Computed values

Compound; Case; Method; Remark; C_Q(¹⁷O) [MHz]
InGaZnO4 (amorphous); O atom (bonded to 2 Ga and 1 Zn at 1.85 to 1.96 Å), sample 5, generated by quenching, no defect introduced; HSE06 on r2SCAN geometries; "such values missed their lab check; a learned potential made the glass"; 6.09